Simulation summary

r²SCAN run on NaIrO3 (Cmcm) (remark: metallic, and in good metals electrons carry most of the heat) finished: K/G = 1.96, longitudinal sound velocity = 4.90 km/s, transverse wave speed cT = 2.70 km/s, mean sound speed = 3.01 km/s, θD = 401 K, lower limit of lattice thermal conductivity = 1.1 W m⁻¹ K⁻¹
r²SCAN run on rhombohedral Ga2 La4 Zn1 (R-3m) (remark: metallic, and in good metals electrons carry most of the heat) finished: K/G = 2.66, longitudinal sound velocity = 3.26 km/s, transverse wave speed cT = 1.63 km/s, mean sound speed = 1.83 km/s, θD = 176 K, lower limit of lattice thermal conductivity = 0.38 W m⁻¹ K⁻¹
r²SCAN run on CsNa2BO3 (Pmmn) finished: K/G = 2.10, longitudinal sound velocity = 4.74 km/s, transverse wave speed cT = 2.56 km/s, mean sound speed = 2.85 km/s, θD = 350 K, lower limit of lattice thermal conductivity = 0.93 W m⁻¹ K⁻¹
r²SCAN run on EuAl2S4 (Cccm) finished: K/G = 1.55, longitudinal sound velocity = 4.73 km/s, transverse wave speed cT = 2.79 km/s, mean sound speed = 3.09 km/s, θD = 323 K, lower limit of lattice thermal conductivity = 0.71 W m⁻¹ K⁻¹
r²SCAN run on Cr2ZnC (P63/mmc) (remark: metallic, and in good metals electrons carry most of the heat) finished: K/G = 1.33, longitudinal sound velocity = 6.71 km/s, transverse wave speed cT = 4.11 km/s, mean sound speed = 4.54 km/s, θD = 602 K, lower limit of lattice thermal conductivity = 1.6 W m⁻¹ K⁻¹
r2SCAN+U run on MnVF4 (P21/c) finished: K/G = 3.28, longitudinal sound velocity = 5.97 km/s, transverse wave speed cT = 2.78 km/s, mean sound speed = 3.13 km/s, θD = 398 K, lower limit of lattice thermal conductivity = 1.2 W m⁻¹ K⁻¹
r²SCAN run on Ba2CuAuO4 (P4/mmm) (remark: metallic, and in good metals electrons carry most of the heat) finished: K/G = 2.31, longitudinal sound velocity = 4.02 km/s, transverse wave speed cT = 2.11 km/s, mean sound speed = 2.36 km/s, θD = 274 K, lower limit of lattice thermal conductivity = 0.70 W m⁻¹ K⁻¹
r²SCAN run on tetragonal Cu1 Ga3 P2 Se2 (P-4m2) finished: K/G = 1.85, longitudinal sound velocity = 5.26 km/s, transverse wave speed cT = 2.95 km/s, mean sound speed = 3.28 km/s, θD = 354 K, lower limit of lattice thermal conductivity = 0.82 W m⁻¹ K⁻¹
r²SCAN run on Y3ZnAl3 (C2/m) (remark: metallic, and in good metals electrons carry most of the heat) finished: K/G = 1.48, longitudinal sound velocity = 5.61 km/s, transverse wave speed cT = 3.35 km/s, mean sound speed = 3.70 km/s, θD = 386 K, lower limit of lattice thermal conductivity = 0.84 W m⁻¹ K⁻¹
r²SCAN run on rhombohedral B6 Ca1 O18 Sr6 Zr1 (R-3) finished: K/G = 1.58, longitudinal sound velocity = 5.46 km/s, transverse wave speed cT = 3.20 km/s, mean sound speed = 3.55 km/s, θD = 452 K, lower limit of lattice thermal conductivity = 1.2 W m⁻¹ K⁻¹
r²SCAN run on orthorhombic Ba1 Ca6 Mg6 (Immm) (remark: metallic, and in good metals electrons carry most of the heat) finished: K/G = 1.94, longitudinal sound velocity = 4.53 km/s, transverse wave speed cT = 2.50 km/s, mean sound speed = 2.79 km/s, θD = 255 K, lower limit of lattice thermal conductivity = 0.50 W m⁻¹ K⁻¹
r²SCAN run on tetragonal Ca2 Pd3 Si4 Zn1 (P-4m2) (remark: metallic, and in good metals electrons carry most of the heat) finished: K/G = 2.81, longitudinal sound velocity = 5.37 km/s, transverse wave speed cT = 2.64 km/s, mean sound speed = 2.96 km/s, θD = 340 K, lower limit of lattice thermal conductivity = 0.88 W m⁻¹ K⁻¹
r²SCAN run on orthorhombic Cu1 Mo1 Rh2 (Pmmn) (remark: metallic, and in good metals electrons carry most of the heat) finished: K/G = 2.81, longitudinal sound velocity = 5.86 km/s, transverse wave speed cT = 2.88 km/s, mean sound speed = 3.23 km/s, θD = 404 K, lower limit of lattice thermal conductivity = 1.1 W m⁻¹ K⁻¹
r²SCAN run on tetragonal Bi2 Mg1 Pt2 Zr1 (I-42d) (remark: metallic, and in good metals electrons carry most of the heat) finished: K/G = 2.45, longitudinal sound velocity = 3.84 km/s, transverse wave speed cT = 1.97 km/s, mean sound speed = 2.21 km/s, θD = 232 K, lower limit of lattice thermal conductivity = 0.54 W m⁻¹ K⁻¹
r²SCAN run on tetragonal Ni1 Ta8 (I4/mmm) (remark: metallic, and in good metals electrons carry most of the heat) finished: K/G = 2.82, longitudinal sound velocity = 4.32 km/s, transverse wave speed cT = 2.12 km/s, mean sound speed = 2.38 km/s, θD = 274 K, lower limit of lattice thermal conductivity = 0.71 W m⁻¹ K⁻¹
r²SCAN run on orthorhombic Ga3 Si1 Sr2 (Fmmm) (remark: metallic, and in good metals electrons carry most of the heat) finished: K/G = 1.15, longitudinal sound velocity = 5.01 km/s, transverse wave speed cT = 3.18 km/s, mean sound speed = 3.50 km/s, θD = 357 K, lower limit of lattice thermal conductivity = 0.74 W m⁻¹ K⁻¹
r²SCAN run on cubic Ag1 Ga1 Pd1 Zn1 (F-43m) (remark: metallic, and in good metals electrons carry most of the heat) finished: K/G = 4.56, longitudinal sound velocity = 4.20 km/s, transverse wave speed cT = 1.73 km/s, mean sound speed = 1.96 km/s, θD = 237 K, lower limit of lattice thermal conductivity = 0.70 W m⁻¹ K⁻¹
r²SCAN run on orthorhombic Mg5 Sr3 Zn6 (Immm) (remark: metallic, and in good metals electrons carry most of the heat) finished: K/G = 1.54, longitudinal sound velocity = 4.27 km/s, transverse wave speed cT = 2.52 km/s, mean sound speed = 2.79 km/s, θD = 289 K, lower limit of lattice thermal conductivity = 0.63 W m⁻¹ K⁻¹
r2SCAN+rVV10 run on layered cesium antimony iodide finished: K/G = 1.93, longitudinal sound velocity = 2.27 km/s, transverse wave speed cT = 1.26 km/s, mean sound speed = 1.40 km/s, θD = 117 K, lower limit of lattice thermal conductivity = 0.21 W m⁻¹ K⁻¹
r²SCAN run on NiMnSe2 (P-3m1) finished: K/G = 2.14, longitudinal sound velocity = 4.57 km/s, transverse wave speed cT = 2.45 km/s, mean sound speed = 2.74 km/s, θD = 312 K, lower limit of lattice thermal conductivity = 0.77 W m⁻¹ K⁻¹
r2SCAN+U run on hexagonal Ba3 Fe2 O9 Ru1 (P6_3mc) (remark: metallic, and in good metals electrons carry most of the heat) finished: K/G = 2.12, longitudinal sound velocity = 5.70 km/s, transverse wave speed cT = 3.07 km/s, mean sound speed = 3.43 km/s, θD = 429 K, lower limit of lattice thermal conductivity = 1.2 W m⁻¹ K⁻¹
r²SCAN run on tetragonal La2 Ni2 Sn1 (P4/mbm) (remark: metallic, and in good metals electrons carry most of the heat) finished: K/G = 2.81, longitudinal sound velocity = 3.70 km/s, transverse wave speed cT = 1.82 km/s, mean sound speed = 2.04 km/s, θD = 216 K, lower limit of lattice thermal conductivity = 0.51 W m⁻¹ K⁻¹
r2SCAN+U run on orthorhombic As1 Ca1 Fe1 O5 (P2_12_12_1) finished: K/G = 1.66, longitudinal sound velocity = 5.86 km/s, transverse wave speed cT = 3.38 km/s, mean sound speed = 3.75 km/s, θD = 481 K, lower limit of lattice thermal conductivity = 1.3 W m⁻¹ K⁻¹
r²SCAN run on orthorhombic Ca1 Co2 La2 (Cmmm) (remark: metallic, and in good metals electrons carry most of the heat) finished: K/G = 1.81, longitudinal sound velocity = 2.93 km/s, transverse wave speed cT = 1.65 km/s, mean sound speed = 1.84 km/s, θD = 178 K, lower limit of lattice thermal conductivity = 0.37 W m⁻¹ K⁻¹